First-principles data

* MnCoFe6Pd2Ni2 (Pm), 1 + 1 superlattice: DFT (r2SCAN) density of states within about 0.4 eV of the Fermi energy 0.740 states/eV per atom, spin polarisation in the vicinity of the Fermi level -60.80 %, maximum local spin moment 3.315 μB
* B2 CoFe (Pm-3m): DFT (r2SCAN) density of states within about 0.4 eV of the Fermi energy 0.458 states/eV per atom, spin polarisation in the vicinity of the Fermi level -44.37 %, maximum local spin moment 2.990 μB; vs expt.: ordered moment 2.9 μB (for Fe, ordered alloy, neutron diffraction and magnetometer)
* HfPd (P4/nmm): PBEsol+SOC (remark: doubtful: the average over energy may be far from the value at the Fermi level itself, and can even change the other way) density of states within about 0.4 eV of the Fermi energy 0.918 states/eV per atom
* HfMn<sub>4</sub>Zn (F-43m): DFT (r2SCAN) density of states within about 0.4 eV of the Fermi energy 1.135 states/eV per atom, Poisson's ratio ν<sub>H</sub> in the Hill approximation 0.339, longitudinal acoustic velocity (polycrystalline average) 5.675 km s⁻¹, transverse acoustic velocity v<sub>T</sub> in polycrystalline form 2.803 km s⁻¹, Debye temperature from elastic constants 401.4 K
* Zr<sub>3</sub>Pt<sub>2</sub>Ni (P2<sub>1</sub>/m): DFT (r2SCAN) density of states within about 0.4 eV of the Fermi energy 0.687 states/eV per atom
* Ca2PdIrIn (Pmmm), 1 + 1 superlattice: SCAN density of states within about 0.4 eV of the Fermi energy 0.425 states/eV per atom
* delta′-dititanium nitride: DFT (PBEsol) density of states within about 0.4 eV of the Fermi energy 0.471 states/eV per atom
* TiVMo<sub>2</sub>Se<sub>4</sub>Te<sub>4</sub> (P3m1), 1 + 1 superlattice: MVS density of states within about 0.4 eV of the Fermi energy 0.336 states/eV per atom, spin polarisation in the vicinity of the Fermi level 8.43 %, maximum local spin moment 1.219 μB
* ZrNbMo<sub>2</sub>Si<sub>2</sub> (Pmn2<sub>1</sub>): DFT (LDA) density of states within about 0.4 eV of the Fermi energy 0.616 states/eV per atom
* Ti<sub>4</sub>Mn<sub>3</sub>Rh (P4/mmm): DFT (LDA) density of states within about 0.4 eV of the Fermi energy 0.888 states/eV per atom
* NbZn2Tl (P4/mmm): DFT (PBEsol) density of states within about 0.4 eV of the Fermi energy 0.309 states/eV per atom
* FeCoZnSi (Pmma), 2 + 2 superlattice: PBEsol+SOC density of states within about 0.4 eV of the Fermi energy 0.745 states/eV per atom, maximum local spin moment 0.485 μB, maximum absolute local orbital moment 0.026 μB
* Nb<sub>5</sub>RuSi<sub>2</sub> (P-4m2): DFT (r2SCAN) density of states within about 0.4 eV of the Fermi energy 0.490 states/eV per atom
* ZrGe2 (Fddd): DFT (PBEsol) density of states within about 0.4 eV of the Fermi energy 0.349 states/eV per atom
* Hf4Co2NiPd (Pmm2), 2 + 2 superlattice: OFR2 density of states within about 0.4 eV of the Fermi energy 0.736 states/eV per atom
* L12 NbIr<sub>3</sub>: DFT (r2SCAN) density of states within about 0.4 eV of the Fermi energy 0.387 states/eV per atom